DFT results

PBE predicts that a (110)-cut slab of thallium arsenide (TlAs) (thickness ~9 Å, P replacing the outermost As atoms) has an avg. NN distance rNN of 2.660 Å, a thickness between the outermost atoms of 7.021 Å and a separation between a replacement atom and the closest atom in the rest of the thin film of 2.637 Å.

PBE predicts that a (110) slab of zinc-blende ScN [F-43m, #216] (8.6-Å-thick slab) has an ionization energy of 3.54 eV.

mBJ gives F_{O} in nitratine (NaNO3) [R-3c, #167] (16.7% F doping) a total spin moment per cell of 1 Bohr magnetons and a largest local spin magnetic moment μ_spin of 0.394 Bohr magnetons.

r2SCAN predicts that Al3PAs2 [P3m1, #156] has a me* of 0.32 m₀.

PET-OMat-S (machine-learned potential) predicts that a (11-20) slab of trigonal SrGe2 (4.1-Å-thick slab) (remark: doubtful) has an E_surf of 0.62 J/m^2.

PBEsol gives the (010) surface of WMo [Cmmm] (6.7 Å film) a calculated band-gap energy of 0.00 eV.

BLYP gives a (010) slab of Ga3As2Sb [Cc, #9] (10.7-Å-thick slab) (remark: doubtful: it includes the strain energy of another functional's geometry) an E_surf of 0.30 J/m^2.

PBEsol predicts that a (11-20) slab of rhodium fluoride (RhF3) [R-3c, #167] (4.9-Å-thick slab) has an EA of 6.81 eV.

WC predicts that v_{Pb}⁰ in Pb2SSe [R-3m, #166] (28-atom cell, chemical potentials of the pure elements) (remark: doubtful: it includes the strain energy of another functional's geometry) has an E_f of 1.77 eV.

PET-OMat-S (machine-learned potential) predicts that a (100) slab of titanium nickel silicide (TiNiSi2) [Pmn21, #31] (3.8-Å-thick slab) has an E_surf of 1.43 J/m^2.

PBE gives a neutral Ge-on-Te antisite (site 4 of 5) in SnGe4Te5 [Cm] (30-atom cell, from the pure elements) (remark: doubtful: it includes the strain energy of another functional's geometry) an E_f of 1.12 eV.

PW91 gives v_{Be}⁰ (12-fold site) in Be-Cu-Al compound Be4CuAl [Cm, #8] (biaxially strained by -4.5% in the (110) plane, cell of 36 atoms) an average DOS within approximately ±0.4 eV of the Fermi level of 0.186 states/eV per atom.

PBEsol predicts that a 2D sheet of BiSb3Te6 has an ionization energy of 5.07 eV.

HSE03 predicts that Co2AlO4 spinel has a magnetic moment per atom of 1.00 μB/atom.

optB88-vdW predicts that Zr2CN [R-3m] has a calculated band-gap energy of 0.00 eV.

SevenNet-0 (machine-learned potential) predicts that Cl_{S} (site 2 of 3) in Zn5S3Se2 [Cm, #8] (1 in every 9 substituted) has a substitutional energy of 0.16 eV.

PBE predicts that a (110) slab of SnSiO4 [C2221, #20] (5.3-Å-thick slab) has an avg. NN distance rNN of 1.719 Å, a z_max − z_min of the slab's atomic positions of 2.983 Å and a shortest interatomic distance d_min of 1.629 Å.

PBE gives the (11-20) surface of TaNbC2 [R-3m] (9.5 Å film) an E_surf of 3.13 J/m^2.

WC gives a (11-20) slab of MgZnSSe [R3m, #160] (4.0-Å-thick slab) an ionization energy of 6.37 eV.

PET-OMAD-S (machine-learned potential) gives In2GaP2As [Imm2] an E_form of -0.24 eV per atom.

PBE predicts that Ga5Al2PAs6 [R3m, #160] has a unit-cell parameter a of 4.035 Å and a cell length c of 69.18 Å.

PBEsol gives a (11-20) slab of Si2GeSn [R3m, #160] (d_slab = 6.1 Å, hydrogen termination) an EA of 3.39 eV.

PBEsol gives Pb substituting for Al in GaAlN2 [R3m] (1 in 7) a unit-cell parameter a of 3.190 Å, a cell length c of 15.56 Å, an average bond length at the dopant site (4 nearest neighbors) of 2.258 Å and a volume change per atom of 4.665 %.

PBEsol gives BaSrFe4P3Br3 [Amm2, #38] a magnetic moment per atom of 0.83 μB/atom.

SevenNet-l3i5 (machine-learned potential) gives v_{Na}⁰ in Na2Sb4O11 [R-3c, #167] (34-atom cell, chemical potentials of the pure elements) an E_f of 4.53 eV.

PBEsol predicts that the (11-20) surface of NbZrN2 [P-6m2] (7.6 Å film) has an avg. NN distance rNN of 2.116 Å, a z_max − z_min of the slab's atomic positions of 6.115 Å and a shortest interatomic distance d_min of 2.015 Å.

PBEsol gives a (100) slab of TiMoGeSi3 [C2, #5] (6.2-Å-thick slab) an E_surf of 2.03 J/m^2.

SevenNet-0 (machine-learned potential) gives v_{Na}⁰ in NaLaOSe [R3m, #160] (28-atom cell, chemical potentials of the pure elements) an E_f of 1.93 eV.

PBE predicts that cesium thallium lead bromide (CsTlPb2Br6) [Pmn21, #31] (remark: doubtful) has a hole effective mass (harmonic mean over directions) of 2.562 m₀.

PBE+D3(BJ) gives tungsten molybdenum telluride (WMoTe4) [Cm, #8] a hole effective mass (harmonic mean over directions) of 1.448 m₀, a polycrystalline shear modulus in the Voigt-Reuss-Hill approximation of 36.38 GPa, an isotropic Young's modulus in the Voigt–Reuss–Hill (VRH) scheme of 87.21 GPa and an isotropic Poisson ratio (VRH) of 0.199.

r2SCAN gives the Ag-Zn-Ga compound Ag3Zn3Ga2 [Amm2, #38] an average DOS within approximately ±0.4 eV of the Fermi level of 0.245 states/eV per atom.

PET-MAD-S 1.6 (machine-learned potential) predicts that Ta2W2C3N [Fmm2, #42] has an E_form of -0.53 eV per atom.